First-principles data

Compound	Space group	Case	Theory	Average surface energy [J/m²]	Average of the principal surface stresses (mean of both faces, tension positive) [N/m]
In3MgSr	I-4m2	(001) slab, Sr termination above In and, on the other side, In termination above MgIn	DFT (r2SCAN)	0.83	0.3
Au4CaSr	P6/mmm	(0001) slab, Sr termination above 2 Au and, on the other side, 2 Au termination above Ca	DFT (r2SCAN)	0.87	0.1
Ti4Cu2O	Fd-3m	(110) surface, ending in half a plane of Cu over 2 Ti and, on the other side, ending in half a plane of Cu over Ti3Cu2O	DFT (r2SCAN)	2.20	2.0
Ba8Bi4O17	P1	(001) slab, O termination above Ba2O and, on the other side, O termination above Bi	DFT (r2SCAN)	0.61	0.3
F11Rh2Sr	I4/mcm	(110) slab, F (out of Rh2F4) termination above RhF4 and, on the other side, 4 F termination above Rh2F3 (out of Rh2F4) and 4 F	DFT (r2SCAN)	0.29	0.4
NNi8	Fm-3m	(100) slab, 4 Ni termination above Ni4N and, on the other side, Ni4N termination above 4 Ni	DFT (r2SCAN)	2.04	2.7
anti-Th3P4-type Sb3Y4	-	(110) slab, Sb termination above Y and, on the other side, Y termination above Sb	r²SCAN+rVV10	1.15	0.5
Mg2Te3Zn	Cc	(33-1) slab, Mg2Te3Zn termination above Mg2Te3Zn	r²SCAN+rVV10	0.45	0.2